MnFeO2 (space group I41/a)
functional: r2SCAN+U
formation energy: -1.70 eV per atom

PbCl2-type barium diiodide
functional: r²SCAN
formation energy: -2.09 eV per atom
observed: formation enthalpy -2.083 eV/atom (298 K)